Simulation summary

* amorphous Ga-Zn oxide (Ga:Zn = 5:1), O atom (bonded to 3 Ga; 3.21 Å from the defect) at interstitial H (charge -1; as a hydroxyl; nearest metals Ga at 2.4 Å, Ga at 2.5 Å, Zn at 2.8 Å, Ga at 2.9 Å and Ga at 3.0 Å): r2SCAN meta-GGA (remark: not checked against measurements; a learned potential made the glass; metals trap two of the electrons; includes a lasting rearrangement of the glass; without the cell's charged background, about 0.2 eV higher per unit of positive charge; with the core hole its sign may differ) initial-state O 1s binding-energy shift (relative to its element's mean in the defect-free film) 0.60 eV, initial-state O 1s binding-energy shift (relative to the same atom without the defect) -0.17 eV
* Ta adatom on Rh(111): transition-state theory on r2SCAN+rVV10 with PBEsol's prefactor (remark: this method missed its lab check on barriers; the slab's magnetism may be an artefact) rate per path of hopping in the easiest direction (25 °C) 210000 s⁻¹, rate per path of hopping in the easiest direction (100 °C) 5.4e+06 s⁻¹, rate per path of hopping in the easiest direction (250 °C) 2.2e+08 s⁻¹, rate per path of hopping in the easiest direction (400 °C) 1.7e+09 s⁻¹
* 4H-silicon carbide, interstitial F atom, 4H host, orientation-averaged, defect in the +1 charge state, scattering by free electrons and holes omitted: HSE06 (partly with r2SCAN force constants) + T-matrix and Boltzmann transport (remark: the same calculation in r2SCAN missed its lab check on dopants that give free carriers; the defect's scattering is probably a little low; rough, as an atom is too loosely held to be harmonic) threshold defect concentration (lowering the lattice thermal conductivity at 300 K by 10%) 7.8e+18 cm⁻³, threshold defect concentration (lowering the lattice thermal conductivity at 300 K by 50%) 1.5e+20 cm⁻³
* bilayer of GaSe-type GaInS2 (S-Ga-In-S from the bottom) on PtSe2 in AbC AbbA stacking, sites labeled bottom to top, uppercase for anions and lowercase for cations, strained to the same lattice parameter: DFT-LDA (remark: not checked against measurements) calculated band gap 1.1 eV
* α-cristobalite SiO2(101) with a single-silanol density of 4.9 nm⁻², band of the Si-O stretch of OH bonded to Hf and Si (one mode per cell) at the reacting site after the step O-HfCl2(OH)* + H2O → O-HfCl(OH)2* + HCl (earlier: HfCl4 binds at O-H and loses Cl as HCl, then H2O replaces the grafted group's Cl with OH, releasing HCl), simulation cell of 1.6 nm²: rev-vdW-DF2 (remark: not checked against measurements; the product may have lower forms) infrared intensity (per cell, field normal to the surface) 21 km/mol
* amorphous indium zinc oxide with an atomic In:Zn ratio of 1:1, O atom (neighbours In at 2.12 Å (which has 5 O), In at 2.14 Å (6 O), In at 2.16 Å (5 O)), pristine, quenched model 7, 1 eV broadening, energies calibrated against the measured ZnO peak: r2SCAN with half a core hole (remark: such values missed their lab check; a learned potential made the glass) onset of the O K-edge absorption (where the cross-section reaches 0.25 Mb) 530.74 eV, centroid of the O K-edge absorption (over 528 to 548 eV) 538.05 eV, peak energy of the O K-edge absorption (1st of 3 peaks) 533.0 eV, peak energy of the O K-edge absorption (2nd of 3 peaks) 536.3 eV, peak energy of the O K-edge absorption (3rd of 3 peaks) 539.7 eV
* gaseous W(CO)5(thf)⁻, doublet, in loosely held pieces, anion of: pentacarbonyl(tetrahydrofuran)tungsten: ωB97X-D3(BJ) zero-point energy 4.319 eV
* CHCHCCH(O)CH2CH2CC adsorbed on Ir(100): RPBE//rev-vdW-DF2 (remark: the same calculation in rev-vdW-DF2 missed its lab check) formation energy (against CH4(g), H2O(g) and H2(g)) 9.45 eV
* the reaction MoO2(HBr)(NH)Br* → MoO2(NH)Br* + HBr* on Mo/N-terminated β-Mo2N(001): RPBE//rev-vdW-DF2 (remark: this method puts whole depositions too far uphill; the program warned about an electronic state) reaction energy (each species adsorbed separately) -0.03 eV
* N2O adsorbed on O-precovered Ru(0001) with 9.8 O atoms per nm², A = 1.02 nm²: RPBE//rev-vdW-DF2 (remark: the same calculation in rev-vdW-DF2 missed its lab check on clean surfaces) adsorption energy (negative if bound) -0.07 eV
* adsorbate-free Ge(001)-(2x1), gain peak (mostly the scissor of BH2 bonded to two Ge) in the infrared difference spectrum (after less before, reacting groups only, field normal to the surface, 20 cm-1 line width) of the step BH3(g) → BH2* + H* (at the two atoms of one dimer (bare Ge and bare Ge)), simulation cell of 2.6 nm²: r2SCAN+rVV10 (remark: not checked against measurements; other bonds also changed, which the equation doesn't show; the product may have lower forms) infrared intensity gained (per cell, as that of one line of the same height) 8.8 km/mol
* GaAlAs2:Zn (P-4m2, [Zn] = 6.8×10²⁰ cm⁻³, 6.25% of Al sites), atomically ordered alloy, neutral dopants on a regular lattice, r2SCAN cell of the dopant-free crystal, SOC off: TASK on r2SCAN geometries (remark: not checked against measurements) number of free holes per dopant 1
* ZrSi2 (zirconium disilicide) (space group Cmcm, No. 63), Sc dopant on a Si site, energetically preferred site among the inequivalent ones: r2SCAN meta-GGA (remark: not checked against measurements) solution energy (against bulk Sc and bulk Si) 0.70 eV
* amorphous In-Zn oxide (In:Zn = 2:1), O atom (neighbours Zn at 1.99 Å (which has 4 O), In at 2.03 Å (5 O), In at 2.09 Å (6 O), In at 2.23 Å (6 O)), defect-free, quenched sample 6, 1 eV broadening, energy scale calibrated to ZnO's measured peak: r2SCAN with half a core hole (remark: not checked against measurements; a learned potential made the glass) peak cross-section of the O K-edge absorption (1st of 3 peaks) 0.84 Mb, peak cross-section of the O K-edge absorption (2nd of 3 peaks) 1.05 Mb, peak cross-section of the O K-edge absorption (3rd of 3 peaks) 0.91 Mb
* HfZrO4 (HZO) (space group Pc, No. 7), W dopant on a Hf site paired with a Ga dopant on a Hf site, polar orthorhombic phase, Hf and Zr in alternate (001) planes, charge 0, spin 1/2, about C1 symmetry, nucleus: Hf with 7 O at 2.02 to 2.27 Å, 3.77 Å from the atom with the most spin: r2SCAN on HSE06 geometries (remark: hardly checked against measurements for such a metal; the isotropic part lacks core polarization) isotropic ¹⁷⁷Hf hyperfine coupling a 3.53 MHz, axial ¹⁷⁷Hf hyperfine coupling b (A∥ = a + 2b) 0.36 MHz
* ZrO2(-111) (monoclinic, clean surface), gain peak (mostly the C-H stretch of CH3 bonded to N; the lower in wavenumber of 2 such) in the infrared difference spectrum (after less before, reacting groups only, field normal to the surface, 20 cm-1 line width) of the step SiMe3(NMe2) → SiMe3* + NMe2*, simulation cell of 1.3 nm²: r2SCAN+rVV10 (remark: not checked against measurements; the product may have lower forms) infrared intensity gained (per cell, as that of one line of the same height) 11 km/mol
* Si40O40N18C10H14 model of amorphous SiOCN with 11 at.% hydrogen, reaction Si-O + H2S → Si-SH + H-O of one molecule with one Si-O bond, at one 1.61 Å bond picked as typical, with the attacked Si bonded to 2 O, 1 N and 1 C, and the leaving O to 2 Si at an angle of 152° to the bond, in the product: r2SCAN+rVV10 (remark: the glass is a bond-switching model; the attacked bond doesn't fully break) distance from the attacked Si to the leaving O 1.76 Å, distance from the attacked Si to the molecule's S 2.27 Å, distance from the molecule's S to the transferred H 3.91 Å, distance from the leaving O to the transferred H 1.02 Å
* hydroxylated monoclinic HfO2(-111), with 2.3 terminal OH and 2.3 bridging OH per nm², band of the Hf-O stretch of OH bonded to Hf and Zr (one mode per cell) at the reacting site after the step O-H* + ZrCl4 → O-ZrCl3* + HCl, 1.3 nm² cell: r2SCAN+rVV10 (remark: such values missed their lab check in r2SCAN+rVV10; the product may have lower forms; less sure, as it couples to atoms that were held) harmonic wavenumber 438 cm-1, harmonic wavenumber with D in place of H 426 cm-1
* amorphous indium gallium zinc oxide with an atomic ratio of In:Ga:Zn = 2:1:3, O atom (bonded to 1 In, 1 Ga and 2 Zn; 2.87 Å from the defect) at interstitial H (charge -1; as a hydroxyl; nearest metals Zn at 2.4 Å, Ga at 2.4 Å, In at 2.6 Å, In at 2.8 Å and Zn at 3.0 Å): r2SCAN meta-GGA (remark: such values missed their lab check; a learned potential made the glass; metals trap two of the electrons, and in HSE06 such forms are almost never as stable as charge +1) quadrupole coupling C_Q of ¹⁷O -3.40 MHz, field-gradient asymmetry η 0.42
* amorphous indium gallium zinc oxide with an atomic ratio of In:Ga:Zn = 1:3:6, O atom (bonded to 1 Ga and 2 Zn at 1.85 to 1.91 Å), undefected host, quenched structure no. 6: r2SCAN meta-GGA (remark: such values missed their lab check; a learned potential made the glass) quadrupole coupling C_Q of ¹⁷O -3.16 MHz, field-gradient asymmetry η 0.73
* amorphous Si3N4 slab bearing 4.3 NH2 and 4.3 NH per square nanometer of surface, etch step (*N)3Si(NH2) + HF(g) + H2O(g) → (*N)2SiF(NH2) + *NH + H2O(g) (HF breaking the Si-N back bond, with H2O as the proton's relay), Si site with initial Si-N bond lengths of 1.72, 1.75, 1.77 and 1.77 Å, cleavage of the 1.77 Å bond, 1.16 nm² surface cell: transition-state theory on RPBE//r2SCAN+rVV10 (remark: r2SCAN+rVV10 missed its lab check on barriers; a higher saddle may lie on the way; a lower path may exist; a proton is already shared or passed in the adsorbed state; its edge-sharing tetrahedra may be unusually reactive; one patch of a glass that a learned potential made; one site of one small amorphous model; the surface is metastable, as it has a lower form) log10 of the rate constant of crossing the barrier in s⁻¹ (from the adsorbed state, 25 °C) -20.7, log10 of the rate constant of crossing the barrier in s⁻¹ (from the adsorbed state, 250 °C) -6.2, log10 of the rate constant of crossing the barrier in s⁻¹ (from the adsorbed state, 600 °C) 1.6
* F-covered W(100) at a coverage of 1.3 F atoms/nm², starting from the clean surface, cell area 0.80 nm²: RPBE//r2SCAN+rVV10 (remark: r2SCAN+rVV10 missed its lab check on level shifts; r2SCAN+rVV10's magnetism here may be an artefact) work function 4.37 eV, change in work function from the unmodified surface 0.20 eV
* the reaction Ti(CH3)2Cp2* → Ti(CH2)(CH3)Cp2* + H* on Si/Ti-terminated Ti5Si3(0001): harmonic transition-state theory on RPBE//rev-vdW-DF2 (remark: a bond is so stretched that an adsorbate may be little more than its pieces; the program warned about an electronic state; an adsorbate's ring lies on the surface, and has nearly left its metal; only an estimate, as no saddle converged) log10 of the backward rate constant in s⁻¹ (300 °C, per site at unit coverages) -2.7
* InGaZnO4 (R3m) with Ge on 11.1% of the Zn sites (1.4×10²¹ cm⁻³), crystal with Ga and Zn in separate layers, periodic array of neutral dopants, at the undoped r2SCAN lattice, site symmetry m, no spin-orbit coupling: LAK on r2SCAN geometries (remark: the same calculation in HSE06 missed its lab check) rise of the absorption edge (undoped host with as many electrons in rigid bands) 1.854 eV, optical effective mass (undoped host with as many electrons in rigid bands) 0.627 m_e, unscreened plasma energy (undoped host with as many electrons in rigid bands) 2.45 eV